With r2SCAN+U, we obtain for monoclinic Tl2CaFe3F12 in C2/m a total spin mag. moment incl. SO coupling of 4.00 μB per formula unit.